Computed values

[r2SCAN+SOC] Sc4FeBi (space group C2/c), (001) surface, 10.3 Å film: work function = 3.25 eV
[HSE06] Ti2TaNbC3 (space group No. 160): computed band gap = 0.00 eV
[HISS] (110) NiAl5 surface (space group No. 123), 9.9 Å thick (remark: doubtful: it includes the strain energy of another functional's geometry): surface energy = 1.28 J/m²
[HSE06] (10-10) V6Au surface (space group No. 148), 16.1 Å thick: density of states within about 0.2 eV of the Fermi level = 0.665 states/eV per atom
[PBEsol] Ag6SiSO8 (space group No. 141), mercury-for-silver substitution (Hg_Ag) (5-fold site), substituted fraction x = 1/12: substitution energy = 0.01 eV
[r2SCAN] Ca3Al3Si2NbO14 (space group No. 150), mercury-for-aluminum substitution (Hg_Al), substituted fraction x = 1/6: substitution energy = 9.67 eV
[r2SCAN] (010) YPtAg surface (space group No. 63), 19.0 Å thick: density of states within about 0.2 eV of the Fermi level = 0.417 states/eV per atom
[r2SCAN+D3(BJ)-ATM] MgPd3O6 (space group No. 65): computed widest gap near the Fermi level = 0.512 eV, computed gap between filled and empty levels = 0.512 eV
[PBEsol] La6MoO12 (space group R-3): mean electronic relative permittivity = 5.049, long-wavelength refractive index (mean over directions) = 2.247
[r2SCAN] (110) BeCN2 surface (space group No. 122), 5.4 Å thick: electron affinity = 1.50 eV
[HSE06] TiSi4C5 (space group No. 82), neutral silicon-on-carbon antisite (Si_C) (next to 4 Si), 40-atom supercell, referenced to the pure elements: defect formation energy = 3.04 eV
[AM05] CoPd2Ni5 (space group No. 160) (remark: doubtful: it includes the strain energy of another functional's geometry): energy of formation = 0.09 eV per atom
[r2SCAN] Rb2Li4Ac2Bi3Sb (space group Cm): bulk modulus = 24 GPa
[r2SCAN-L] Be3Cd2Zn2Se7 (space group No. 8), tellurium-for-selenium substitution (Te_Se) (site 2 of 7), substituted fraction x = 1/21 (remark: doubtful: it includes the strain energy of another functional's geometry): substitution energy = 0.50 eV
[LDA] β-indium monoselenide, nanosheet, 1L nanosheet: hole mass (harmonic mean over directions) = 3.617 m_e
[HSE03] ScRuIn, (10-10)-oriented slab, approximately 11 Å thick, indexed in the ordered unit cell, with Si on the outermost In sites: computed band gap = 0.00 eV
[MGGAC] MgAu2Ga (space group No. 194): density of states within about 0.2 eV of the Fermi level = 0.215 states/eV per atom
[HSE06] (110) Fe3Co2 surface (space group No. 123), 7.9 Å thick: density of states within about 0.2 eV of the Fermi level = 0.228 states/eV per atom, spin polarisation near the Fermi level = 15.18 %, largest spin moment on one atom = 3.355 μB
[r2SCAN+rVV10] Y3Ge5 (space group P-62c), Lu substituting for Y, 1 in 12: density of states within about 0.4 eV of the Fermi level = 0.279 states/eV per atom
[HSE06] (100) Sr2HfS4 surface (space group No. 55), 7.3 Å thick: surface energy = 0.85 J/m²
[r2SCAN] Y8SbAs3Te4 (space group No. 166): density of states within about 0.4 eV of the Fermi level = 0.363 states/eV per atom
[optPBE-vdW] (110) Rh2NiSn surface (space group No. 225), 6.5 Å thick: computed band gap = 0.00 eV
[TASK] (11-20) Rb2NaMnH6 surface (space group No. 164), 11.9 Å thick: net moment = 0.40 μB per atom
[HSE06] Li2SiGe3As6 (space group No. 1): volume = 22.6 Å³ per atom